Computed values

Crystal & Symmetry & Case & Method & E$_{surf}$ [J/m²] \\
\hline
Li2O & P42/mnm & (001) surface, 10.7 Å film & optB88-vdW & 1.38 \\